DFT results

compound, system, method, result
gaseous Rh(iPr-amd)(CO)2⁺, "doublet, cation of: dicarbonyl(N,N'-diisopropylacetamidinato)rhodium", ωB97X-D3(BJ), shortest Rh–N bond length (central atom to ligand) 2.038 Å; longest center-to-ligand Rh–N distance 2.050 Å; center–ligand internuclear distance R(Rh–C) 1.904 Å; bond angle ∠(C–Rh–C) 89 degrees; θ_min(C–Rh–N) 104 degrees; widest angle at rhodium between Rh–C and Rh–N bonds 167 degrees
gaseous Rh(Me-amd)(CO)⁻, "doublet, anion of: carbonyl(N,N'-dimethylacetamidinato)rhodium", ωB97X-D3(BJ), shortest Rh–N bond length (central atom to ligand) 2.205 Å; longest center-to-ligand Rh–N distance 2.278 Å; center–ligand internuclear distance R(Rh–C) 1.794 Å; θ_min(C–Rh–N) 116 degrees; widest angle at rhodium between Rh–C and Rh–N bonds 175 degrees; bond angle ∠(N–Rh–N) 59 degrees